With HISS, we obtain for Zr2TaNbGe2 [Immm] (+1.5% biaxial strain in the (001) plane) a computed energy band gap of 0.00 eV.
With r2SCAN meta-GGA, we obtain for Sb4Se4BrCl3 [P3m1] an average electron effective mass of 0.29 m_e.
With rVV10, we obtain for PdNO2Br6 [Cmmm] (at p = 1.5 GPa) (remark: without LO-TO splitting) a highest Γ-point phonon frequency of 2170 cm^-1.
With DFT (PBEsol), we obtain for CdTl2SiSe4 [I-42m] a bulk modulus of 31 GPa.